Computed values

Formula  Space group  Case  Theory  Remark  Result
HF-mediated Si–N bond cleavage in the SiF$_{3}$-NHSiH$_{3}$ cluster model of SiN_x in water  -  microsolvated by 3 extra waters, 1 mol/L etchant, associative route  DLPNO-CCSD(T)/CBS//B3LYP-D4 plus ωB97M-V/SMD solvation  this method missed its lab check  Gibbs free energy of the reactant complex relative to the separated reactants at 25 °C 31.1 kJ mol⁻¹; Gibbs free energy of the first transition state (Si-F bond formation and 2 H transfers) relative to the separated reactants at 25 °C 41.8 kJ mol⁻¹; G(first intermediate, adduct) − G(separated reactants) at 25 °C 10.3 kJ mol⁻¹; relative Gibbs energy of TS2 (2 H transfers, 25 °C, separated reactants = 0) 11.1 kJ mol⁻¹; G(INT2, adduct) − G(separated reactants) at 25 °C -22.8 kJ mol⁻¹; free energy of the Si–O bond-forming transition state TS3 relative to the isolated reactants at 25 °C -9.7 kJ mol⁻¹
SiH2Cl adsorbed on Si-terminated ZrSi2(021) (axes c < a < b)  -  -  optB88-vdW//rev-vdW-DF2  the same calculation in rev-vdW-DF2 missed its lab check  E$_{form}$ (ref. SiH$_{4}$(g), HCl(g), H$_{2}$(g)) -1.92 eV
surface dissociation step C$_{2}$H$_{2}$(ad) → 2 CH(ad) on HfN(100), Hf/N termination  -  -  rev-vdW-DF2  the program warned about an electronic state  d$_{TS}$(C–C) of the breaking bond 2.35 Å; magnitude of the imaginary vibrational wavenumber at the saddle point, slab kept rigid 340 cm^-1; net atomic Bader charges summed over the adsorbate in the transition state -1.20 e; ΔE$_{ZPE}$‡ for the forward reaction -0.07 eV
the aqueous cleavage of the Ti-O bond of Ti(OH)3-OTi(OH)3 (a cluster model of TiO2) by two HF  -  3 further explicit waters, etchant at 1 mol/L, its parts already together, an alternative to the lowest path found, a path on which the metal first binds the new group  ωB97M-V/C-PCM//B3LYP-D4  this method missed its lab check; the metal has fewer neighbors than in many solids, so may react far more easily than its film; the metal may hold too few waters; ωB97M-V's barriers on metals are below measured ones; forms with a further bridge, which can be much lower, were left out  Gibbs energy of activation at 25 °C taken as the largest increase from the reactants or any preceding minimum 62.4 kJ mol⁻¹
beta′-NbRu  -  after r2SCAN structural relaxation  PBEsol + Boltzmann transport with a constant relaxation time  the same calculation in r2SCAN missed its lab check on Hall coefficients for a constant mean free path; the lattice has imaginary phonons at 295 K in one or more functionals; the mean Hall coefficient's sign depends on the scattering that is assumed  initial slope dρ_H/dB of the ordinary Hall resistivity for B ∥ a at 295 K (negative if electron-like) 0.438 ×10⁻¹⁰ m³/C; ordinary weak-field Hall coefficient at 295 K with the field along the c axis (negative for electron-like carriers) 0.785 ×10⁻¹⁰ m³/C; ordinary ⟨R$_{H}$⟩ (295 K, B → 0, orientation average) 0.554 ×10⁻¹⁰ m³/C
e + Mg(OH) → Mg+ + OH- + e (ion-pair production, gas phase)  -  -  B2GP-PLYP-D3(BJ)//ωB97X-D3(BJ)  not checked against measurements  thermochemical threshold E$_{th}$(0 K) 8.91 eV
low-density amorphous InGaZnO$_{4}$ (5.24 g/cm³)  -  Ga atom (bonded to 4 O; 3.34 Å from the defect) at interstitial H (charge -1; as a hydroxyl; nearest metals Zn at 2.4 Å, In at 2.6 Å, In at 3.0 Å, Ga at 3.2 Å and Ga at 3.2 Å)  r²SCAN  such values missed their lab check; a learned potential made the glass; metals trap two of the electrons, and in HSE06 such forms are almost never as stable as charge +1; includes a lasting rearrangement of the glass; the sign means little, as η is near 1  ⁷¹Ga QCC (C_Q) 14.9 MHz; electric field gradient asymmetry parameter 0.93
process ZrF$_{2}$(OH)(g) + e⁻ → ZrF(OH)(g) + F⁺(g) + 2e⁻  -  -  CCSD(T)//ωB97X-D3(BJ)  not checked against measurements; a ground state's spin is unsure  thermochemical threshold E$_{th}$(0 K) 24.32 eV
the gas-phase ion-pair formation e⁻ + CClBrI2 → CClI2⁺ + Br⁻ + e⁻  -  -  r²SCAN-D4//ωB97X-D3(BJ)  not checked against measurements  thermochemical threshold E$_{th}$(0 K) 6.29 eV
amorphous Ga2O3  -  O atom (neighbours Ga at 1.91 Å (which has 4 O), Ga at 1.96 Å (4 O), Ga at 1.99 Å (4 O); 2.26 Å from the defect) at an O vacancy holding one H (charge 0; as H on metal; the missing O was bonded to 3 Ga; nearest metals Ga at 1.8 Å, Ga at 2.0 Å, Ga at 2.6 Å, Ga at 2.7 Å and Ga at 3.0 Å)  r²SCAN  a learned potential made the glass; it may ionize in a larger cell; this form is never the stable one in HSE06  site-projected s spin magnetisation (PAW sphere) 0.021 electrons; spin-up minus spin-down p occupancy of the atom's PAW sphere 0.058 electrons
bare Ru(0001)  -  reaction [C4H9S]* + AlMe3 → Me* + [C4H9S]AlMe2 (AlMe3 = trimethylaluminium) at a full inhibitor layer of butanethiol (bound by BuSH → C4H9S* + ½ H2; 5.7 per nm²), 1.57 nm² cell, gas at 10 Pa  transition-state theory on r²SCAN+rVV10  not checked against measurements; with estimated vibrations  Arrhenius activation energy of the gaseous product's desorption step, 250 °C 1.12 eV; log10 of the product desorption prefactor in s⁻¹ (250 °C) 20.4; decadic logarithm of the rate constant for release of the gaseous product from the surface in s⁻¹ at 250 °C 9.6
vacuum-separated HfO$_{2}$ (100) slab containing 6 cation layers and constructed from the monoclinic structure (space group P21/c)  -  surface peroxide formed by adding 2 O to each face of the 27 Å² cell  r²SCAN+rVV10  not checked against measurements; rough  singlet-to-triplet excitation energy 3.3 eV
gas-phase reaction ZnH(iPr) → ZnH + iPr  -  -  a collision-limit estimate on r²SCAN-D4//PBE0-D3(BJ)  not checked against measurements  maximum possible log10 k∞ at 200 °C, k∞ in s⁻¹ -7.6; maximum possible log10 k∞ at 300 °C, k∞ in s⁻¹ -3.1; maximum possible log10 k∞ at 400 °C, k∞ in s⁻¹ 0.0
O₂Si≡Si• centre near the SiO$_{2}$/Si(110) interface  -  1.4 Å into the amorphous SiO2 from interface 1, total charge 0, reaction: Si-H + HF → Si-F + H2  RPBE  one path at one site in one model; not checked against measurements  E$_{a}$,fwd 1.48 eV
CoSi2  Fm-3m  Sn migration by the interstitial mechanism  r²SCAN  -  QTAIM charge of Sn in the ground-state configuration 0.53 e; m_Sn, lowest-energy state 0.0 μ_B; relaxation volume in the lowest-energy state 21.8 Å³; shortest Sn-Co distance in the lowest-energy state 2.41 Å; shortest Sn-Si distance in the lowest-energy state 2.53 Å
reaction Ta(N(CH3)2)4(NH)* → Ta(N(CH3)2)3(NH)* + N(CH3)2* on N-terminated ε-TaN(10-11)  -  -  r²SCAN+rVV10//rev-vdW-DF2  this method puts whole depositions too far uphill  energy change of the surface reaction, each species adsorbed on its own -2.11 eV